LDA on r2SCAN+rVV10 geometries predicts that a free-standing (110) film of 8 cation layers cut from anatase (I41/amd) TiO2 (bare) (remark: not checked against measurements; these methods wrongly put other TiO2 phases below rutile) has an energy relative to the bulk rutile (P42/mnm) phase of 522.5 meV per cation and an energy of the crystal that it was cut from relative to the bulk rutile (P42/mnm) phase of -35.8 meV per cation.